Computed values

optB86b-vdW predicts that a sheet of Bi2PoSe2 in R3m (3 layers) (remark: doubtful) has a work function of 6.09 eV.
HSE06 gives NiCu$_2$Al$_2$(010) surface in Cm (3.5 Å slab) a work function of 4.20 eV.
LDA predicts that a thin film exposing the (101) face of Nb$_5$Al$_3$ (roughly 11 angstroms thick) has a work function of 4.19 eV.
PBEsol gives SrCuGe(001) surface in P2$_1$3 (6.5 Å slab) a work function of 3.01 eV.
vdW-DF-C09 predicts that the (001) surface of CaAg3Ga3 in P21/m (8.9 Å film) has a work function of 3.92 eV.
v2-sregTM predicts that Rh$_2$Zn(001) surface in I4/mmm (10.9 Å slab) has a work function of 5.17 eV.
GAM predicts that Hf$_3$PtCu$_2$Zn$_3$(10$\bar{1}$0) surface in P$\bar{6}$2m (11.8 Å slab) has a work function of 3.69 eV.
HISS+SOC predicts that TaNiP(010) surface in Pnma (3.6 Å slab) has a work function of 4.55 eV.
r2SCAN predicts that MnCr$_2$TaO$_8$(010) surface in Cmmm (9.6 Å slab) (remark: not the ground state) has a work function of 6.53 eV.
r2SCAN+D3(BJ) gives the (100) surface of NaAlSi in P4/nmm (6.2 Å film) a work function of 3.88 eV.
r2SCAN gives the (110) surface of Co2PtNiAl2 in P4mm (5.9 Å film) a work function of 5.00 eV.
LDA gives Zr$_6$MoAg(100) surface in C2/m (9.3 Å slab) a work function of 4.24 eV.
mBEEF gives the (100) surface of SrAuGa2Sn in Imm2 (8.7 Å film) a work function of 3.97 eV.
HSE06 gives Sc$_2$GaSn$_3$(001) surface in I4$_1$/amd (7.5 Å slab) a work function of 4.31 eV.
HSE06 predicts that the (11-20) surface of Fe2Si in P-3m1 (3.9 Å film) (remark: doubtful) has a work function of 4.49 eV.
HSE06 gives Ta$_4$WC$_5$(100) surface in C2/m (4.5 Å slab) a work function of 4.32 eV.
r2SCAN+D3(BJ) predicts that the (110) surface of ZrTi2Nb2N5 in I4mm (6.5 Å film) has a work function of 2.75 eV.
v2-sregTM predicts that the (110) surface of In3Ga2Te5 in I4/mmm (12.1 Å film) has a work function of 4.50 eV.
PBEsol predicts that NbW$_4$Mo(010) surface in Cmm2 (13.4 Å slab) has a work function of 4.77 eV.
r2SCAN+SOC predicts that La$_3$IrPt(100) surface in C2/m (14.2 Å slab) has a work function of 2.62 eV.
r2SCAN gives TiPt$_5$(100) surface in Cmmm (7.7 Å slab) a work function of 5.15 eV.
r2SCAN predicts that the (11-20) surface of Zr2TaMoC4 in R3m (8.0 Å film) has a work function of 3.50 eV.
r2SCAN+D3(BJ) predicts that the (10-10) surface of Ti3Nb3GeSi2 in P-62m (17.7 Å film) has a work function of 4.19 eV.
LDA gives rock-salt neptunium nitride(001) surface (14.4 Å slab) a work function of 2.86 eV.
rVV10 gives Li$_2$MgIn(110) surface in Fm$\bar{3}$m (14.1 Å slab) a work function of 3.86 eV.
PBEsol gives CsCl-type neptunium arsenide(110) surface in Pm$\bar{3}$m (14.6 Å slab) a work function of 3.80 eV.
HSE06 predicts that LaNiAgSi$_2$(100) surface in P4/nmm (6.3 Å slab) has a work function of 3.85 eV.
r2SCAN+D3(BJ)-ATM gives iridium trioxide(11$\bar{2}$0) surface in R$\bar{3}$c (9.6 Å slab) a work function of 6.74 eV.
PBEsol gives a thin film exposing the (110) face of W$_3$GeSi$_5$ (approx. thickness 9 Å, Pd instead of the outermost Ge) a work function of 4.62 eV.
PBEsol predicts that MoRuAl$_4$(100) surface in Cmmm (4.5 Å slab) has a work function of 4.48 eV.
optB88-vdW gives ScAl$_2$(10$\bar{1}$0) surface in P6$_3$/mmc (13.8 Å slab) a work function of 3.73 eV.
BLYP gives SrY$_3$In$_2$(110) surface in Pmc2$_1$ (4.7 Å slab) a work function of 2.26 eV.